DFT results

GaAlNP(11-20) surface (P3m1, no. 156) (film thickness 7.1 Å) was studied in RPBE, where its ionisation energy equals 5.2 eV. Within DFT (PBE), the (110) surface of Na3Li3Cl4I2 (P2/m) (10.4 Å film) is found to have an ionisation energy of 5.7 eV. The (11-20) surface of ZnSiN2 (R3m) (6.1 Å film) was studied in DFT (PBEsol), where its ionisation energy equals 5.7 eV. Within r2SCAN+D3(BJ), a two-dimensional crystal of Mo3S4SeTe (Cm, no. 8) (2-layer) (remark: doubtful) is found to have an ionisation energy of 4.8 eV. The (11-20) surface of AuGaSTe (R3m) (6.4 Å film) was studied in DFT (PBE), where its ionisation energy equals 5.0 eV. thortveitite-type indium germanate(110) surface (C2/m, no. 12) (film thickness 10.6 Å) was studied in optB88-vdW, where its ionisation energy equals 7.7 eV. A two-dimensional crystal of MgSn2O3 (C2/m, no. 12) (2-layer) was studied in PBE+D3, where its ionisation energy equals 4.3 eV. Within DFT (PBEsol), the (010) surface of Ge5STe4 (Cm) (8.1 Å film) is found to have an ionisation energy of 4.5 eV. A sheet of InGaSSe (P3m1) (2 layers) was studied in HSE06@PBE (remark: doubtful), where its ionisation energy equals 5.9 eV. The (11-20) surface of Ga2O3 (gallium(III) oxide) (R-3, no. 148) (film thickness 5.1 Å) was studied in HSE06@PBE, where its ionisation energy equals 8.5 eV. Rb2SiBrI5(100) surface (I4mm, no. 107) (film thickness 7.9 Å) was studied in r2SCAN meta-GGA, where its ionisation energy equals 6.0 eV. A sheet of PbBr2 (Pnma) (3 layers) was studied in DFT-LDA, where its ionisation energy equals 7.1 eV.